Calculated properties

1. a-SiAlGeO$_x$ (Si:Al:Ge = 71:17:12): r²SCAN with HSE06's shift (remark: a learned potential made the glass) computed Tauc gap 5.79 eV, n(633 nm) 1.489